Simulation summary

| crystal | case | theory | remark | result |
|---|---|---|---|---|
| wurtzite GaN doped with 4.17% B on the cation sites | (0001) film at +3% biaxial strain, one quasi-random Ga46B2N48 cell, uniform polarization reversal through the layered hexagonal structure | LDA | not checked against measurements | switching barrier Eb 421.9 meV per formula unit; energy difference between the reversed and initial states at fixed dopant positions 0.0 meV per formula unit |
| amorphous In-Ga-Zn oxide (In:Ga:Zn = 4:1:1) | O atom (bonded to 3 In at 2.04 to 2.08 Å), defect-free, quenched sample 1 | LAK on r²SCAN geometries | such values missed their lab check; a learned potential made the glass | electric quadrupole coupling constant C_Q of the O-17 nucleus 4.45 MHz |
| amorphous In-Zn oxide (In:Zn = 1:1) | O atom (bonded to 1 In and 3 Zn; 3.46 Å from the defect) at an O vacancy (charge +2; the missing O was bonded to 3 In and 1 Zn; nearest metals Zn at 2.1 Å, In at 2.4 Å, In at 2.6 Å, In at 2.7 Å and Zn at 2.8 Å) | HSE06 on r²SCAN geometries | such values missed their lab check; a learned potential made the glass | electric quadrupole coupling constant C_Q of the O-17 nucleus -1.69 MHz |
| a-InGaZnO (In:Ga:Zn = 1:2:1) | In atom (bonded to 4 O; to 5 O without the defect; 1.78 Å from the defect) at an O vacancy (charge +2; the missing O was bonded to 1 In and 2 Ga; nearest metals In at 1.8 Å, Ga at 2.1 Å, Ga at 2.9 Å, Zn at 3.2 Å and Ga at 3.3 Å) | LAK on r²SCAN geometries | such values missed their lab check, which had only other elements; a learned potential made the glass | C_Q (e²qQ/h) of ¹¹⁵In -362 MHz |
| 4H-silicon carbide | Ti(C) defect, on the 2b site with 4 Si neighbours at a mean 1.88 Å | r²SCAN | the spin is unsure | number of singly occupied orbitals in the +3 charge state 1; number of singly occupied orbitals in the +2 charge state 0.0; number of singly occupied orbitals in the +1 charge state 1; number of singly occupied orbitals in the -1 charge state 1; Ti local moment for q = +3 (PAW sphere) 0.47 μ_B; Ti local moment for q = +1 (PAW sphere) 0.60 μ_B |
| diamond cubic silicon | interstitial vanadium atom, charge +1, spin 2, about D2d symmetry, nucleus: Si with 4 Si at 2.35 to 2.36 Å, 4.52 Å from the atom with the most spin, mean of 8 alike | HSE06 | the ground state is unsure | N↑ − N↓ in the atom's Voronoi cell 0.006 electrons; site-projected net spin of s character (PAW sphere) 0.002 electrons; site-projected net spin of p character (PAW sphere) -0.001 electrons; integrated d spin density inside the atomic PAW sphere 0.001 electrons |
| *RhO(CH₂CHCHCH₂) → *Rh(CH₂CHCHCH₂) + *O over Rh(211) | - | RPBE//rev-vdW-DF2 | - | ETS − EIS, with the adsorbed reactant as initial state 0.16 eV |
| the aqueous cleavage of the Si-Si bond of Si(SiH3)F2-SiH3 (a cluster model of silicon) by OH⁻ | 3 further explicit waters, etchant at 1 mol/L, an alternative to the lowest path found, associative path | ωB97M-V/C-PCM//B3LYP-D4 | this method missed its lab check | activation free energy at 25 °C (largest rise from the reactants or any earlier minimum) 41.7 kJ/mol |
| amorphous Si₃N₄ with 4.3 NH₂ and 4.3 NH per 100 Å² of surface | H2 adsorbed on a full inhibitor layer of acetylacetone (enol) (bound by Hacac + NH2* → C5H7O2* + NH3; 3.4 per nm²), 1.16 nm² cell | transition-state theory on HSE06-D3(BJ)//r²SCAN+rVV10 | r2SCAN+rVV10 missed its lab check on layers' densities and losses; one patch of a glass that a learned potential made; the slab has a lower form | 150 °C rate constant for desorption as the intact molecule, as log10(k/s⁻¹) 12.8; 250 °C rate constant for desorption as the intact molecule, as log10(k/s⁻¹) 12.8; 350 °C rate constant for desorption as the intact molecule, as log10(k/s⁻¹) 12.8; 450 °C rate constant for desorption as the intact molecule, as log10(k/s⁻¹) 12.8 |
| reaction CpH* → (Cp)* + H* on Si-terminated TiSi(210) (axes b < c < a) | - | optB88-vdW//rev-vdW-DF2 | not checked against measurements | reaction energy at infinite separation of the adsorbed species -0.71 eV |
| AlN(10-10), with one OH on each top Al and one H on each top N, after adsorbing 4.3 HF per nm² | 0.93 nm² cell | r²SCAN+rVV10 | a rebuilt layer, which a real surface needn't reach; the starting surface has a lower form | mean Bader charge of added F bonded to 1 Al -0.90 e; mean bonded F-Al interatomic distance, added F attached to 1 Al 1.701 Å |
| polar o-phase (Pca21) ZrO₂ (111) film with 4 layers of metal ions and vacuum on both sides | polar axis c, with 1 × (F⁻ added on the positive face and O replaced by F on the negative face) per 46 Å² cell | r²SCAN+rVV10 | not checked against measurements | interlayer separation Δz between cation planes 1 and 2 (plane 1 at the positive polar surface) 2.970 Å; interlayer separation Δz between cation planes 2 and 3 (plane 1 at the positive polar surface) 2.967 Å; interlayer separation Δz between cation planes 3 and 4 (plane 1 at the positive polar surface) 2.954 Å |